First-principles data

Within r²SCAN, an In atom (bonded to 6 O; to 5 O without the defect; 3.57 Å from the defect) at an O vacancy with one H 2.8 Å away (charge -1; as H on metal; the missing O was bonded to 2 In and 2 Ga; the metals nearest to the vacant site are In at 1.8 Å, Ga at 1.9 Å, In at 2.2 Å, Ga at 2.5 Å and Ga at 3.6 Å) in amorphous indium gallium oxide with an atomic In:Ga ratio of 2:1 (remark: such values missed their lab check, which had only other elements; a learned potential made the glass; metals trap two of the electrons, and in HSE06 such forms are almost never as stable as charge +1; includes a lasting rearrangement of the glass) is found to have a C_Q (e²qQ/h) of ¹¹⁵In of -173 MHz and an EFG asymmetry parameter η of 0.57.
A surface O atom (bonded to 3 In, and to Mo of the adsorbate; 0.3 Å below the adsorbate-free surface's top heavy atom) beside intact adsorbed MoO2Cl2 on clean In<sub>2</sub>O<sub>3</sub>(111) (bixbyite, space group Ia-3) (at a coverage of 0.56/nm²) was studied in r²SCAN on r²SCAN+rVV10 geometries (remark: at best metastable, as a reacted form is lower), where its Q<sub>Bader</sub> of O (ground state) equals -1.22 e and its Bader charge of O with the core hole (hole charge included) equals -0.80 e.
4H-SiC(0001):H (1 ML H on the top Si layer) after substitution of 9.2 H nm⁻² by I (A = 0.98 nm² per surface cell) was studied in RPBE//r²SCAN+rVV10 (remark: a rebuilt layer, which a real surface needn't reach; on the hexagonally stacked one of this polytype's two terraces; r2SCAN+rVV10 missed its lab check on level shifts), where its shift of the vacuum level from the unmodified surface, relative to the potential deep in the slab equals 0.68 eV.
Within r²SCAN, phosphorus on the gallium sublattice at the As-core 30° Shockley partial dislocation in GaAs (F-43m) (Burgers vector 1/6⟨112⟩, line along ⟨110⟩, glide plane (111), core structure: glide set, with its core atoms paired along the line, one defect per 16.0 Å of line) (remark: not checked against measurements) is found to have a (0/-2) transition level above the bulk valence band maximum for the defect at the dislocation core of 0.59 eV, a +2/+1 charge-state transition energy in the bulk crystal, away from the dislocation, referenced to the bulk valence band edge of 0.45 eV and a +1/0 charge-state transition energy in the bulk crystal, away from the dislocation, referenced to the bulk valence band edge of 0.73 eV.
Within r²SCAN+rVV10, the reaction CH3* → CH2* + H* (decomposition of an adsorbed fragment; the group's H moves to a surface N atom that is three or more bonds from its site, and its C atom bonds to a surface In atom that is two bonds from its site) at two bonded surface atoms (In-CH3 and N-H) on otherwise unpassivated InN(11-20) surface (lateral cell area of 1.40 nm²) is found to have a ZPVE correction to the activation barrier of -0.19 eV and a ZPE(final state) − ZPE(initial state) of 0.00 eV.
adsorbed MoO<sub>2</sub>F<sub>2</sub> on Mo(110) with preadsorbed CH<sub>3</sub> at 7.1 per nm² (lateral cell area: 1.12 nm²) was studied in RPBE//rev-vdW-DF2 (remark: the same calculation in rev-vdW-DF2 missed its lab check on clean surfaces; it may split as it lands), where its adsorption energy relative to that on the clean surface (positive = destabilized) equals 1.72 eV.
Within r²SCAN+rVV10, a shorted MIM capacitor with a wurtzite Ga<sub>0.67</sub>Sc<sub>0.33</sub>N(0001) dielectric and Ir(111) electrodes (t<sub>FE</sub> = 8 cation layers, ordered alloy (minority-cation zigzag chains), Ir (fcc) strained to the FE, abrupt interfaces, single domain) (remark: this method missed its lab check; includes any change in the interface's bonding) is found to have an n-type Schottky barrier for P away from the electrode relative to P toward it of -0.50 eV and a screening length λ<sub>eff</sub> of -0.019 Å.
Within HSE06-D3(BJ)//r²SCAN+rVV10 with a CCSD(T) cluster correction, the etch step (*N)3Si(NH2) + HCl(g) → (*N)2SiCl(NH2) + *NH (HCl breaking the Si-N back bond) on NH<sub>2</sub>/NH-terminated β-Si<sub>3</sub>N<sub>4</sub>(10-10) (4.5 NH<sub>2</sub>/nm², 4.5 NH/nm²) (1.32 nm² slab model) (remark: not checked against measurements) is found to have a relative energy of the product (separated reactants = 0) of 0.59 eV.